{"compound": "the reaction Ir(Me-amd)(CO)2* → Ir(CO)2* + Me-amd* on Ir(111) precovered with 15.5 Zn per nm²", "system": "1.61 nm² cell, Me-amd: N,N'-dimethylacetamidinate", "method": "harmonic transition-state theory on r²SCAN+rVV10//rev-vdW-DF2", "remark": "the same calculation in rev-vdW-DF2 missed its lab check on clean surfaces' barriers; DFT didn't follow the whole path; may be too fast, as any rise to the separated fragments isn't counted", "log10 of the forward rate constant in s⁻¹ at 200 °C": 9.0, "log10 of the forward rate constant in s⁻¹ at 300 °C": 9.7, "log10 of the forward rate constant in s⁻¹ at 400 °C": 10.1, "log10 of the reactive sticking coefficient at 300 °C": 0.0}
{"compound": "reaction Ru(tmm)(CO)* → Ru(CO)* + tmm* on Al/Ru-terminated RuAl(110)", "system": "tmm: trimethylenemethane", "method": "harmonic transition-state theory on rev-vdW-DF2", "remark": "this method missed its lab check on barriers; no saddle, and the path may rise further", "log10 of the forward rate constant in s⁻¹ at 200 °C": 5.1, "log10 of the forward rate constant in s⁻¹ at 300 °C": 6.5, "log10 of the forward rate constant in s⁻¹ at 400 °C": 7.4, "log10 of the reverse rate constant in s⁻¹ at 300 °C, per site at unit coverages": 12.9}
{"compound": "reaction Hf(N(CH3)2)(NH2)(Cp)* + H* → Hf(NH2)(Cp)* + HN(CH3)2* on Hf/N-terminated HfN(100)", "method": "harmonic transition-state theory on optB88-vdW//rev-vdW-DF2", "remark": "the same calculation in rev-vdW-DF2 missed its lab check on barriers; the saddle is only one stage's, and another may be higher; DFT didn't follow the whole path", "log10(k_f/s⁻¹) at 200 °C, per site at unit coverages": -9.9, "log10(k_f/s⁻¹) at 300 °C, per site at unit coverages": -5.8, "log10(k_f/s⁻¹) at 400 °C, per site at unit coverages": -3.0, "log10 of the reverse rate constant in s⁻¹ at 300 °C, per site at unit coverages": 4.0}
{"compound": "the reaction SiH3CH3* → SiH2CH3* + H* on Si-terminated CoSi2(111) precovered with 3.4 acac per nm²", "system": "1.49 nm² cell, acac: acetylacetonate", "method": "harmonic transition-state theory on optB88-vdW//rev-vdW-DF2", "remark": "the same calculation in rev-vdW-DF2 missed its lab check on clean surfaces' barriers; the surface itself rearranges; the layer has a lower arrangement that the search missed; the reactant is unbound in this method, so this means little", "log10 of the forward rate constant in s⁻¹ at 200 °C": 3.6, "log10 of the forward rate constant in s⁻¹ at 300 °C": 4.8, "log10 of the forward rate constant in s⁻¹ at 400 °C": 5.7}
{"compound": "reaction Al(C2H5)3Cl* + TiCpCl2* → Ti(C2H5)CpCl2* + Al(C2H5)2Cl* on Al-terminated Al3Ti(110)", "method": "harmonic transition-state theory on r²SCAN+rVV10//rev-vdW-DF2", "remark": "the same calculation in rev-vdW-DF2 missed its lab check on barriers; may include the slab's own magnetism; only an estimate, as no saddle converged", "log10(k_f/s⁻¹) at 200 °C, per site at unit coverages": -7.6, "log10(k_f/s⁻¹) at 300 °C, per site at unit coverages": -4.2, "log10(k_f/s⁻¹) at 400 °C, per site at unit coverages": -1.8}
{"compound": "the reaction CoCl2* → CoCl* + Cl* on Al/Co-terminated CoAl(110) precovered with 5.5 C2H5 per nm²", "system": "0.91 nm² cell", "method": "harmonic transition-state theory on RPBE//rev-vdW-DF2", "remark": "the layer rearranges into a higher form than its reference, and a lower one may exist; the saddle has no imaginary mode on a rigid slab; the search may have missed a lower arrangement of the layer", "log10 of the forward rate constant in s⁻¹ at 200 °C": 13.0, "log10 of the forward rate constant in s⁻¹ at 300 °C": 13.1, "log10 of the forward rate constant in s⁻¹ at 400 °C": 13.1}
{"compound": "(CH3)2NNH2(ads) → N(CH3)2(ads) + NH2(ads) on Cl-covered Mo(110), initial Cl coverage 8.0 atoms nm⁻²", "system": "in-plane cell area 1.12 nm²", "method": "harmonic transition-state theory on rev-vdW-DF2", "remark": "this method missed its lab check on clean surfaces' barriers; the layer rearranges into a higher form than its reference, and a lower one may exist; the barrier may be too high, as the path starts above the reactants' lowest state; may be too fast, as any rise to the separated fragments isn't counted", "log10 of the forward rate constant in s⁻¹ at 200 °C": 4.0, "log10 of the forward rate constant in s⁻¹ at 300 °C": 5.5, "log10 of the forward rate constant in s⁻¹ at 400 °C": 6.5}
{"compound": "reaction Rh(Cp)* → Rh(cyclo[CCHCHCHCH])* + H* on Rh(100)", "method": "harmonic transition-state theory on optB88-vdW//rev-vdW-DF2", "remark": "the same calculation in rev-vdW-DF2 missed its lab check on barriers", "log10 of the forward rate constant in s⁻¹ at 200 °C": 4.0, "log10 of the forward rate constant in s⁻¹ at 300 °C": 5.4, "log10 of the forward rate constant in s⁻¹ at 400 °C": 6.4}
{"compound": "the reaction SiHCl3* → SiHCl2* + Cl* on Co/Si-terminated CoSi(100) precovered with 1.9 (Cp) per nm²", "system": "1.56 nm² cell", "method": "harmonic transition-state theory on rev-vdW-DF2", "remark": "this method missed its lab check on clean surfaces' barriers; DFT didn't follow the whole path", "log10 of the forward rate constant in s⁻¹ at 200 °C": 9.4, "log10 of the forward rate constant in s⁻¹ at 300 °C": 9.9, "log10 of the forward rate constant in s⁻¹ at 400 °C": 10.3, "log10 of the reverse rate constant in s⁻¹ at 300 °C, per site at unit coverages": -1.8}
{"compound": "the reaction Ru(cymene)(tmm)* → Ru(cyclo[C(C(CH3)2)CHCHC(CH3)CHCH])(tmm)* + H* on Ru(0001) precovered with 7.5 NH per nm²", "system": "1.59 nm² cell, cymene: p-cymene, tmm: trimethylenemethane", "method": "harmonic transition-state theory on rev-vdW-DF2", "remark": "this method missed its lab check on clean surfaces' barriers; the layer has a lower arrangement that the search missed; may be too fast, as any rise to the separated fragments isn't counted", "log10 of the forward rate constant in s⁻¹ at 200 °C": 3.4, "log10 of the forward rate constant in s⁻¹ at 300 °C": 4.9, "log10 of the forward rate constant in s⁻¹ at 400 °C": 6.0}
{"compound": "dissociation of adsorbed Ni(PF3)2 into adsorbed Ni(PF3) and PF3 on Ni/Si-terminated NiSi(010) (lattice parameters b < a < c)", "method": "harmonic transition-state theory on rev-vdW-DF2", "remark": "this method missed its lab check on barriers", "log10 of the forward rate constant in s⁻¹ at 200 °C": 6.6, "log10 of the forward rate constant in s⁻¹ at 300 °C": 7.7, "log10 of the forward rate constant in s⁻¹ at 400 °C": 8.4, "log10 of the reverse rate constant in s⁻¹ at 300 °C, per site at unit coverages": 2.2}
{"compound": "elementary step Al(CH3)2Cl2(ads) + Cu(ads) → Al(CH3)Cl2(ads) + Cu(CH3)(ads) on θ-CuAl2(101) (Al/Cu termination)", "method": "harmonic transition-state theory on r²SCAN+rVV10//rev-vdW-DF2", "remark": "the same calculation in rev-vdW-DF2 missed its lab check on barriers; a lower path, on which other bonds change too, may exist", "log10(k_f/s⁻¹) at 200 °C, per site at unit coverages": -0.7, "log10(k_f/s⁻¹) at 300 °C, per site at unit coverages": 1.7, "log10(k_f/s⁻¹) at 400 °C, per site at unit coverages": 3.4, "log10 of the reverse rate constant in s⁻¹ at 300 °C, per site at unit coverages": -0.6}
{"compound": "the reaction CH3CH* → CH2CH* + H* on Si/Ti-terminated Ti5Si3(0001)", "method": "harmonic transition-state theory on optB88-vdW//rev-vdW-DF2", "remark": "the same calculation in rev-vdW-DF2 missed its lab check on barriers; the program warned about an electronic state", "log10 of the forward rate constant in s⁻¹ at 200 °C": 5.5, "log10 of the forward rate constant in s⁻¹ at 300 °C": 6.8, "log10 of the forward rate constant in s⁻¹ at 400 °C": 7.7, "log10 of the reverse rate constant in s⁻¹ at 300 °C, per site at unit coverages": -2.5}
{"compound": "reaction TiCpCl3* + SiCl3* → TiCpCl2* + SiCl4* on Si/Ti-terminated C54-TiSi2(131) (axes a < b < c)", "method": "harmonic transition-state theory on optB88-vdW//rev-vdW-DF2", "remark": "the same calculation in rev-vdW-DF2 missed its lab check on barriers; only an estimate, as no saddle converged", "log10(k_f/s⁻¹) at 200 °C, per site at unit coverages": 2.3, "log10(k_f/s⁻¹) at 300 °C, per site at unit coverages": 4.3, "log10(k_f/s⁻¹) at 400 °C, per site at unit coverages": 5.6, "log10 of the reverse rate constant in s⁻¹ at 300 °C, per site at unit coverages": 13.1}
{"compound": "elementary step AlF2* + * → AlF* + F* on NiAl(100) with Al termination", "method": "harmonic transition-state theory on r²SCAN+rVV10//rev-vdW-DF2", "remark": "the same calculation in rev-vdW-DF2 missed its lab check on barriers", "log10 of the forward rate constant in s⁻¹ at 200 °C": 7.1, "log10 of the forward rate constant in s⁻¹ at 300 °C": 8.1, "log10 of the forward rate constant in s⁻¹ at 400 °C": 8.8, "log10 of the reverse rate constant in s⁻¹ at 300 °C, per site at unit coverages": 4.7}
{"compound": "bromine transfer from adsorbed MoBr2 to the Si-terminated (10-11) surface of hexagonal MoSi2 to form adsorbed MoBr", "method": "harmonic transition-state theory on r²SCAN+rVV10//rev-vdW-DF2", "remark": "the same calculation in rev-vdW-DF2 missed its lab check on barriers", "log10 of the forward rate constant in s⁻¹ at 200 °C": 7.9, "log10 of the forward rate constant in s⁻¹ at 300 °C": 8.7, "log10 of the forward rate constant in s⁻¹ at 400 °C": 9.3}